[r2SCAN meta-GGA] InAl₄P₃Bi₂ [R3m, rhombohedral] (remark: doubtful): κ_L along the c axis at 300 K = 5.913 W/mK
[HSE06 hybrid DFT] KLi2F3 [Immm], -0.8% biaxial strain in the (010) plane: lowest ω_opt(Γ) (< 0 if imaginary) = 113.8 cm⁻¹
[r2SCAN+SOC] Ta₃AsP₂ [Fdd2, orthorhombic]: cell volume per atom = 16.3 Å3/atom
[BEEF-vdW] RbCdIrI₄Cl₂ [C2, monoclinic]: effective mass of electrons = 1.49 mₑ
[SOGGA11] V₂CSn MAX phase: calculated E_gap = 0.00 eV
[DD-RSH-CAM] Rb2AcBiS4 [P2/m], at 2 GPa: calculated min. direct gap = 3.385 eV
[GGA-PBEsol] Ba-Pt-Cd compound BaPt₄Cd [F4̄3m, cubic], +2% (001) biaxial strain: DOS within ~0.2 eV of E_F = 0.755 states/eV per atom, E_strain = 8.216 meV per atom, mean in-plane stress σ_∥ (positive = tensile) = 3.267 GPa
[PET-MAD-S 1.6 (machine-learned potential)] W-Mo compound WMo₈ [I4/mmm, tetragonal]: bulk modulus B_0 = 181 GPa
[optB88-vdW] WAu4 [R-3m]: calculated E_gap = 0.00 eV
[DFT-LDA] titanium cobalt silicide (TiCoSi) [P4/nmm, tetragonal], at p = 15 GPa: cell volume per atom = 11.8 Å3/atom
[SCAN] Sr2Au3Ge [R-3m], -1.5% biaxial strain in the (0001) plane: DOS within ~0.2 eV of E_F = 0.397 states/eV per atom
[M06-2X] barium hafnium titanium oxide (Ba₄Hf₃TiO₁₂) [Amm2, orthorhombic]: calculated min. direct gap = 8.203 eV
[GGA-PBEsol] L12 HfPt₃, -0.75% (001) biaxial strain (remark: without LO-TO splitting): ω_max(Γ) = 173 cm⁻¹
[PET-OMat-S (machine-learned potential)] cesium rubidium magnesium chloride (CsRb₂MgCl₅) [Immm, orthorhombic]: lowest ω_opt(Γ) (< 0 if imaginary) = 39.45 cm⁻¹
[r2SCAN meta-GGA] CaSnF6 [Fm-3m]: static k value = 4.4
[OFR2] strontium gold magnesium phosphide (Sr₃Au₂Mg₂P₄) [P3̄m1, trigonal]: cell volume per atom = 22.7 Å3/atom